Calculated properties

NbTa in Cmmm, #65 was studied in HSE06 hybrid DFT, where its DOS within ~0.2 eV of EF equals 1.186 states/eV per atom and its mean Fermi speed equals 6.135 10⁵ m/s.

Hf₂PdSb₃ in P4̄m2, #115 was studied in MACE-MPA-0 (machine-learned potential) (remark: without LO-TO splitting), where its ω_max(Γ) equals 152 cm-1.